Simulation summary

The 193Ir Mössbauer spectrum of CaHfZrIr2 (I-4m2) was studied in r²SCAN, where its Ir isomer shift relative to Ir metal equals 2.72 mm/s.
Within r²SCAN, recoil-free γ-ray resonance absorption by iridium-193 in SrPuIrO6 (P-31c, trigonal) is found to have an Ir isomer shift relative to Ir metal of -0.09 mm/s.
Recoil-free γ-ray resonance absorption by iridium-193 in ScIrPdGa (I-4m2, tetragonal) was studied in r²SCAN, where its Ir isomer shift relative to Ir metal equals 0.12 mm/s.
Recoil-free γ-ray resonance absorption by iridium-193 in Mg6IrPt5 (Cmmm, orthorhombic) was studied in r²SCAN, where its Ir isomer shift relative to Ir metal equals -0.33 mm/s.
Recoil-free γ-ray resonance absorption by iridium-193 in Mg3Ir3Ga2B (P-62m, hexagonal) was studied in r²SCAN, where its Ir isomer shift relative to Ir metal equals -0.49 mm/s.
Recoil-free γ-ray resonance absorption by iridium-193 in SrIrPdGa2 (P4/nmm, tetragonal) was studied in r²SCAN, where its Ir isomer shift relative to Ir metal equals 1.00 mm/s.
Recoil-free γ-ray resonance absorption by iridium-193 in CaZn2IrO6 (C2/c, monoclinic) was studied in r²SCAN, where its Ir isomer shift relative to Ir metal equals 0.64 mm/s.
Recoil-free γ-ray resonance absorption by iridium-193 in TiIrPdCu (F-43m, cubic) was studied in r²SCAN, where its Ir isomer shift relative to Ir metal equals 0.72 mm/s and its QS(Ir) equals 0.00 mm/s.
The 193Ir Mössbauer spectrum of Sr2Mg6RhIr (Fm-3m) was studied in r²SCAN, where its Ir isomer shift relative to Ir metal equals 1.01 mm/s and its QS(Ir) equals 0.00 mm/s.
Recoil-free γ-ray resonance absorption by iridium-193 in Sr2IrPtN (P4/mmm, tetragonal) was studied in r²SCAN, where its Ir isomer shift relative to Ir metal equals 1.98 mm/s.
Within r²SCAN, recoil-free γ-ray resonance absorption by iridium-193 in CrMnIrGa (F-43m, cubic) is found to have an Ir isomer shift relative to Ir metal of 0.01 mm/s and a QS(Ir) of 0.00 mm/s.
Within r²SCAN, the 193Ir Mössbauer spectrum of Y3Ir2Si3 (Cmcm) is found to have an Ir isomer shift relative to Ir metal of 0.16 mm/s.
Within r²SCAN, recoil-free γ-ray resonance absorption by iridium-193 in La4IrIn3 (P4/mmm, tetragonal) is found to have an Ir isomer shift relative to Ir metal of 2.22 mm/s.
Within r²SCAN, recoil-free γ-ray resonance absorption by iridium-193 in NbRhIrPt (Pmmm, orthorhombic) is found to have an Ir isomer shift relative to Ir metal of 0.46 mm/s.
Within r²SCAN, recoil-free γ-ray resonance absorption by iridium-193 in Ho3Ir2Ge3 (Cmcm, orthorhombic) is found to have an Ir isomer shift relative to Ir metal of 0.54 mm/s.
Recoil-free γ-ray resonance absorption by iridium-193 in Ba2Sr6IrPt (Fm-3m, cubic) was studied in r²SCAN, where its Ir isomer shift relative to Ir metal equals 2.47 mm/s and its QS(Ir) equals 0.00 mm/s.
Within r²SCAN, recoil-free γ-ray resonance absorption by iridium-193 in RuIrO4 (Cmmm, orthorhombic) is found to have an Ir isomer shift relative to Ir metal of -0.82 mm/s.
Within r²SCAN, recoil-free γ-ray resonance absorption by iridium-193 in Ni2IrPd (R-3m, rhombohedral) is found to have an Ir isomer shift relative to Ir metal of 0.67 mm/s.
Recoil-free γ-ray resonance absorption by iridium-193 in CaIr2Si2 (I4/mmm, tetragonal) was studied in r²SCAN, where its Ir isomer shift relative to Ir metal equals -0.09 mm/s.
Recoil-free γ-ray resonance absorption by iridium-193 in VCrMnIr (F-43m, cubic) was studied in r²SCAN, where its Ir isomer shift relative to Ir metal equals 1.33 mm/s and its QS(Ir) equals 0.00 mm/s.
Within r²SCAN, recoil-free γ-ray resonance absorption by iridium-193 in Y2RhIrGa4 (Amm2, orthorhombic) is found to have an Ir isomer shift relative to Ir metal of 0.43 mm/s.
Within r²SCAN, recoil-free γ-ray resonance absorption by iridium-193 in MgCm2IrO6 (P21/c, monoclinic) is found to have an Ir isomer shift relative to Ir metal of -1.14 mm/s.
Recoil-free γ-ray resonance absorption by iridium-193 in IrPdPt (P3m1, trigonal) was studied in r²SCAN, where its Ir isomer shift relative to Ir metal equals -0.12 mm/s.
Within r²SCAN, recoil-free γ-ray resonance absorption by iridium-193 in SrIrCuGa (R3m, rhombohedral) is found to have an Ir isomer shift relative to Ir metal of 0.70 mm/s.